First-principles data

| crystal | system | theory | remark | ¹⁷O NMR quadrupolar coupling parameter C_Q [MHz] |
|---|---|---|---|---|
| amorphous InGaZnO4 quenched at 3 K/ps | O atom (bonded to 3 In and 1 Zn; 3.40 Å from the defect) at an O vacancy holding two H (charge +2; as one H on metal and a hydroxyl; the missing O was bonded to 1 In, 1 Ga and 2 Zn; nearest metals Ga at 1.9 Å, Zn at 2.1 Å, Zn at 2.5 Å, In at 2.6 Å and Ga at 3.5 Å) | LAK on r2SCAN geometries | such values missed their lab check; a learned potential made the glass; includes a lasting rearrangement of the glass | -2.14 |